Simulation summary

optPBE-vdW run on Nb2MoO8 [P1], Sn substituting for Nb (site 2 of 2), 1 in 6 (remark: doubtful) finished: net spin magnetisation per cell = 0.165 Bohr magnetons, maximum site-projected spin moment = 0.026 Bohr magnetons
MACE-MPA-0 (machine-learned potential) run on (100) orthorhombic In3N2P surface [Imm2, no. 44], 3.7 Å slab finished: E_surf = 0.61 J m-2
PBEsol run on tetragonal Pt4MoNb5W6 [I-42m, no. 121] finished: V/N = 15.9 Å³/atom
r²SCAN run on monoclinic SnVWMoS8 [Cm, no. 8] (remark: doubtful: it includes the strain energy of another functional's geometry) finished: formation energy referenced to the Imm2 phases of W2VSnS8 and Mo2VSnS8 = -1.621 meV atom⁻¹
vdW-DF-cx run on rhombohedral BiAuAg2Ca4 [R-3m, no. 166] finished: heat of formation = -0.60 eV atom⁻¹
PBEsol run on tetragonal CoZr2 [I4/mcm, no. 140] finished: elastic stiffness c33 = 148.3 GPa, elastic stiffness c44 = 27.73 GPa, Hill-averaged Poisson ratio = 0.398
HSE06 run on (0001) hexagonal FeNi3 surface [P63/mmc, no. 194], 4.0 Å slab (remark: doubtful: it includes the strain energy of another functional's geometry) finished: E_surf = 1.87 J m-2
HSE06 run on (100) tetragonal Co3Fe surface [I4/mmm, no. 139], 3.5 Å slab finished: mean density of states in a window of roughly ±0.2 eV centred on EF = 0.295 states/eV per atom, spin polarization near the Fermi level = 18.92 %, maximum site-projected spin moment = 3.354 Bohr magnetons
PBEsol run on Ta2WMoN4 [P3m1], neutral Ta vacancy (site 2 of 2), 32-atom cell, from the pure elements finished: defect formation enthalpy ΔHf = 1.32 eV
r2SCAN+SOC run on (100) tetragonal Cu3Pd surface [I4/mmm, no. 139], 9.2 Å slab (remark: doubtful: it includes the strain energy of another functional's geometry) finished: E_surf = 1.72 J m-2
mBEEF run on tetragonal ZnLiRuZr3 [I4/mmm, no. 139] finished: V/N = 17.9 Å³/atom
PBEsol run on monoclinic InCuY4 [P21/m, no. 11], Sr-on-Y substitution (12-fold site), on 1 of 16 sublattice sites finished: substitutional energy = 0.51 eV
HSE06 run on orthorhombic Ni3NbCa2As4 [C222, no. 21], P-on-As substitution (site 3 of 3), on 1 of 12 sublattice sites finished: substitutional energy = -0.34 eV
r²SCAN run on (110) monoclinic Ru2Y4Mg3 surface [P2/m, no. 10], 6.8 Å slab finished: E_surf = 1.14 J m-2
PBEsol run on Pd5Se [C2/m] (remark: without LO-TO splitting) finished: top zone-centre optical mode = 219 cm^-1
r2SCAN+SOC run on tetragonal SnInCu [P42/mmc, no. 131] finished: mean density of states in a window of roughly ±0.2 eV centred on EF = 0.327 states/eV per atom